Simulation summary

According to RPBE//rev-vdW-DF2, SiF$_4$* → SiF$_3$* + F* on Pt(111) (remark: not checked against measurements) has a reaction energy with each species adsorbed separately of 1.28 eV.
According to rev-vdW-DF2, the reaction Ti(CH3)Cl3* → Ti(CH3)Cl2* + Cl* on N/Ti-terminated TiN(100) (remark: this method puts whole depositions too far uphill) has a reaction energy with each species adsorbed separately of 0.88 eV.